Computed values

Q: What does PBE-D4 give for SiO2 (CFI framework, T = 250 K, p = 1 bar) (single-component CF4)?
A: The heat of adsorption is 24.9 kJ mol⁻¹ and the barrier to diffusion through the crystal is 1.06 RT.